DFT results

Compound	Symmetry	System	Method	Calculated band gap [eV]	experimental value
PtIn2GeO6	R3	+2.4% uniaxial deformation along [0001]	HSE06	0.00	-
cubic BaTiO3	Pm-3m	+3% shear strain between [001] and [110]	GW (G0W0 from PBE)	2.95	unstrained BaTiO3 (Pm-3m): band gap 3.41 eV (thermal gap from high-temperature equilibrium conductivity (above 600 C), conductivity minimum vs PO2)